First-principles data

Q: What does r²SCAN give for chalcopyrite beryllium silicon nitride (ε_biax = -1% in the (110) plane)?
A: The lattice strain perpendicular to the (110) planes is 0.383 %.

Task: estimate the rMS-RPBEl result for LaHf2In3 (space group P4/mmm) (remark: doubtful: it includes the strain energy of another functional's geometry).
Answer: formation energy from the elements -0.2 eV atom⁻¹

Task: estimate the HSE result for tetragonal Nb3WMo4 (space group P4/mmm, tetragonal).
Answer: K0 253 GPa

Task: estimate the GGA-PBEsol result for rhombohedral ScInS2 (space group R-3m, rhombohedral) (remark: without LO-TO splitting).
Answer: highest phonon wavenumber at q = 0 (without LO–TO splitting) 316 cm^-1